| formula | system | theory | remark | ¹⁷O C_Q [MHz] |
|---|---|---|---|---|
| a-InGaZnO4 at a low density of 5.24 g/cm³ | O atom (bonded to 1 In, 1 Ga and 1 Zn at 1.81 to 2.08 Å), defect-free, quenched sample 8 | LAK on r2SCAN geometries | such values missed their lab check; a learned potential made the glass | 4.71 |